DFT results

| Crystal | Symmetry | System | Theory | Remark | Result |
|---|---|---|---|---|---|
| trigonal Co1 Ge2 Hf2 Pt1 | P3m1 | - | MACE-MPA-0 (machine-learned potential) | - | lowest optical phonon at the zone centre (negative if imaginary) 84.63 cm⁻¹ |
| LaAlGe | I41md | - | r²SCAN | - | density of states within about 0.4 eV of the Fermi level 0.271 states/eV per atom |
| trigonal ordered Si0.5Ge0.5 | P-3m1 | (0001) in-plane biaxial strain of -1.5% | r²SCAN | - | energy relative to the unstrained cell 6.926 meV/atom; mean in-plane stress, positive in tension -3.445 GPa |
| orthorhombic Mg1 O3 V1 | Cmcm | (100) in-plane biaxial strain of +0.8% | HSE06 | - | lattice constant a 5.237 Å; lattice constant b 10.16 Å; lattice constant c 5.259 Å; density 2.926 g/cm³; mean distance to the nearest neighbour 1.824 Å; shortest distance from V to its first shell of neighbours 1.636 Å |
| tetragonal Hf1 In1 Ti1 | P4/nmm | - | rMS-RPBEl | - | volume 21.3 Å³ per atom |
| tetragonal In1 Lu1 O8 P2 | I-4m2 | - | GGA-PBEsol | - | mean electron effective mass 0.48 electron masses |
| tetragonal Ba1 In3 Mg1 | I-4m2 | (001) in-plane biaxial strain of +1% | vdW-DF-C09 | - | volume 29.2 Å³ per atom |
| RbCa3ZnPAs2 | Pmm2 | - | PBEsol+D3(BJ)+U | doubtful | hole mass (harmonic mean over directions) 0.442 m_e |
| LuMgTi4Co6 | I4/mmm | - | PBEsol+SOC | - | density of states within about 0.4 eV of the Fermi level 0.769 states/eV per atom; largest spin moment on one atom 0.740 μB; largest orbital moment on one atom, in size 0.029 μB |
| tetragonal Ga3 Si1 Sr1 | I4mm | - | r²SCAN | doubtful: two programs disagree under PBEsol | volume 20.7 Å³ per atom |
| tetragonal In1 Lu1 Sc1 | P4/nmm | - | GGA-PBEsol | - | density of states within about 0.2 eV of the Fermi level 1.224 states/eV per atom; shear modulus (Hill average) 21.17 GPa; Young's modulus (Hill average) 57.19 GPa; elastic constant C11 73.16 GPa; elastic constant C12 67.87 GPa; elastic constant C13 38.66 GPa |
| hexagonal Cs1 Ir1 Te2 | P6_3/mmc | - | HSE06 | doubtful: it includes the strain energy of another functional's geometry | formation energy -0.68 eV per atom |